With DFT-PBEsol, we obtain for a neutral H interstitial defect in Mg1 O6 V2 (C2/m, no. 12) (27-atom cell) a total magnetic moment per cell of 1 μB.